parallel-stacked 4-layer WS2 with an AbA BcB AbA BcB sequence, site order bottom to top, uppercase = anion, symmetric double-gate doping, T_el = 300 K, fixed ions | LDA (remark: not checked against measurements; rough if the carriers fill a light pocket) | Fermi level minus the valence band maximum with 3×10¹³ holes per cm² -105 meV | Fermi level minus the valence band maximum with 1×10¹³ holes per cm² -27 meV | Fermi level minus the valence band maximum with 0.3×10¹³ holes per cm² 17 meV | Fermi level minus the conduction band minimum with 0.3×10¹³ electrons per cm² -71 meV | Fermi level minus the conduction band minimum with 1×10¹³ electrons per cm² -37 meV | Fermi level minus the conduction band minimum with 3×10¹³ electrons per cm² -3 meV
a 4-layer stack of MoSe2 in AbA BcB CaC AbA stacking, sites lettered from the bottom, anions in capitals, doped by two symmetric gates, carriers at 300 K, atoms held fixed | rev-vdW-DF2 (remark: not checked against measurements; rough if the carriers fill a light pocket) | Fermi level minus the valence band maximum with 3×10¹³ holes per cm² -57 meV | Fermi level minus the valence band maximum with 1×10¹³ holes per cm² -9 meV | Fermi level minus the valence band maximum with 0.3×10¹³ holes per cm² 31 meV | Fermi level minus the conduction band minimum with 0.3×10¹³ electrons per cm² -69 meV | Fermi level minus the conduction band minimum with 1×10¹³ electrons per cm² -36 meV | Fermi level minus the conduction band minimum with 3×10¹³ electrons per cm² -2 meV